MACE-MPA-0 (machine-learned potential) run on LiAlNb2O6 (Pmm2) finished: lowest zone-center optical phonon frequency (negative if imaginary) = -145.3 1/cm
PBE+D3 run on In2GaAl3N6 (Cm) (remark: doubtful) finished: harmonic average of the effective mass of holes over crystal directions = 1.125 mₑ
PBEsol run on Ba2TiSnO6 (Amm2) finished: average electron effective mass = 0.41 mₑ
PBEsol run on ordered Hg0.5Zn0.5Te (R3m), (0001)-plane biaxial strain: +1% finished: lowest zone-center optical phonon frequency (negative if imaginary) = 27.52 1/cm
PBEsol run on CuGaI4 (I-4) finished: harmonic average of the effective mass of holes over crystal directions = 0.726 mₑ
RPBE run on InGa3Al2N6 (Cm), +2% strain along [010], no Poisson relaxation finished: harmonic average of the effective mass of holes over crystal directions = 0.520 mₑ
LDA run on Zr2TiSnS8 (P2/m), under uniaxial strain of +0.75% in the [100] direction finished: volume per atom = 20 Å3/atom
r²SCAN run on VMoN2 (P-3m1), +1% uniaxial strain along [0001] finished: electronic density of states near the Fermi level (within about 0.2 eV) = 0.483 states/eV per atom, average band velocity magnitude at EF = 4.920 10⁵ m/s, strain energy = 2.062 meV atom⁻¹, uniaxial normal stress (compression negative) = 7.226 GPa
EAM (force field) run on Fe3Co2Ni2 (Cm) finished: lowest zone-center optical phonon frequency (negative if imaginary) = 144.0 1/cm
PBE run on ordered CoSe0.5S0.5 (P-6m2) finished: electronic density of states near the Fermi level (within about 0.2 eV) = 0.928 states/eV per atom, average band velocity magnitude at EF = 2.627 10⁵ m/s
PBEsol run on HfCrNbN3 (Imm2), P = 16 GPa finished: volume per atom = 10 Å3/atom
r2SCAN+rVV10 run on MoAsI (R3m), under uniaxial strain of +1% in the [1-100] direction finished: electronic density of states near the Fermi level (within about 0.2 eV) = 0.220 states/eV per atom, average band velocity magnitude at EF = 3.479 10⁵ m/s
MACE-MPA-0 (machine-learned potential) run on Hf3InN4 (Pm-3m) finished: lowest zone-center optical phonon frequency (negative if imaginary) = 87.01 1/cm
Tersoff (force field) run on SiO2 (P6222), +3% biaxial strain in the (0001) plane finished: strain energy = 8.356 meV atom⁻¹, half-trace of the in-plane stress tensor (compression negative) = 3.149 GPa
r²SCAN run on Cs2AuAlI6 (P4/mmm) finished: formation enthalpy = -1.1 eV per atom
PBEsol run on LiGaGe (P6_3mc), (0001)-plane biaxial strain: -1% finished: strain perpendicular to the (0001) plane = 0.400 %
PBE run on ordered Si0.5Ge0.5 (P6_3mc), lattice parameters set to SiSn values finished: G_Hill = 36.36 GPa, polycrystalline Young's modulus (Hill) = 64.13 GPa, elastic constant C11 = 69.44 GPa, elastic constant C12 = -6.71 GPa, elastic constant C13 = -11.15 GPa, elastic constant C33 = 74.76 GPa
PBEsol run on Mg3InGaO6 (R3m), under uniaxial strain of -1.5% in the [0001] direction finished: lattice parameter along the a axis = 3.342 angstrom, lattice parameter c = 40.03 angstrom, mass density = 4.548 g cm⁻³, average nearest-neighbor distance = 1.961 angstrom, smallest first-neighbour distance of oxygen = 1.910 angstrom, maximum first-shell O–neighbour separation r_max = 2.194 angstrom
SevenNet-0 (machine-learned potential) run on TiHfCN (I-4m2) finished: lowest zone-center optical phonon frequency (negative if imaginary) = 132.6 1/cm
PW91 run on Pb3Si5Ge8 (Pmm2) finished: formation enthalpy = 0.2 eV per atom
MACE-MPA-0 (machine-learned potential) run on LiLaBi2O7 (I-4m2) (remark: without LO-TO splitting) finished: highest optical phonon frequency at Γ = 586 1/cm
B3LYP run on Ge2N2O (Cmc2_1) finished: calculated bandgap energy = 4.4 eV
r²SCAN run on ThGa2C (R-3m) finished: electronic density of states near the Fermi level (within about 0.4 eV) = 0.379 states/eV per atom
GFN1-xTB (tight binding) run on ordered Sn0.25Si0.75 (P3m1), (0001)-plane biaxial strain: +0.8% finished: volume per atom = 24 Å3/atom